C4H6Cl10Sn4 (P-1, triclinic) / revTPSS (remark: doubtful) / directionally averaged hole effective mass (harmonic mean) 3.376 m₀
Mn6FeInO2 (Fm-3m, cubic) / GGA-PBEsol / electronic DOS in a window of about ±0.2 eV centered on the Fermi energy 0.676 states/eV per atom / spin polarization near E_F -25.19 % / max. atomic spin moment m_s 2.884 Bohr magnetons
Tl2ZnSnSe4 (I-42m, tetragonal) / AM05 / directionally averaged hole effective mass (harmonic mean) 0.467 m₀
Ta4OsFe3 (P4/mmm, tetragonal) / AM05 / net spin moment 0.43 μB/atom